{"formula": "Cs3CaPb2Cl9 (cesium calcium lead chloride)", "sg": "P-3m1, #164", "xc": "r²SCAN+SOC", "valence-band spin splitting [meV]": 0.00, "linear-in-k valence-band spin-splitting parameter [eV Å]": 0.00, "spin splitting of the conduction band [meV]": 0.00, "spin-splitting coefficient α for conduction electrons [eV Å]": 0.00}
{"formula": "Li2SiF6", "sg": "P321", "xc": "DFT-r2SCAN", "energy separation between the two highest valence bands [eV]": 0.00}
{"formula": "K3ReH6", "sg": "Fm-3m", "xc": "DFT-r2SCAN", "mean Bader charge on potassium atoms [e]": 0.80, "mean Bader charge on rhenium atoms [e]": 0.89, "mean Bader charge on hydrogen atoms [e]": -0.55}
{"formula": "Cs2RbTlO3 (cesium rubidium thallium oxide)", "sg": "C2/m, #12", "xc": "r²SCAN+rVV10 shifted to the HSE06 gap", "index of refraction at 589 nm for light polarized 37° from the c-axis": 1.90, "index of refraction at 589 nm along a principal axis tilted 48° from a": 2.02, "n_b(589 nm)": 2.03}